Computed values

compound	space group	method	enthalpy of formation [eV/atom]	experiment
MgHg2CdTe4	I-42m	r²SCAN+rVV10	-0.5	-
ZrPt2In7	I4/mmm	r²SCAN	-0.5	-
BiSb3	R-3m	r²SCAN+rVV10	0.0	-
Y3MgZn4	P4/mmm	r²SCAN	-0.3	-
Pb4Bi2S7	R-3m	r²SCAN+rVV10	-0.6	-
Zr2Fe3Ge	P63/mmc	r²SCAN	-0.4	-
aluminum orthoarsenate	I-4	r²SCAN	-2.2	AlAsO4 (P3121): formation enthalpy -1431.1 kJ/mol (298.15 K)
ZnGaON	Pmn2_1	r²SCAN+rVV10	-1.2	-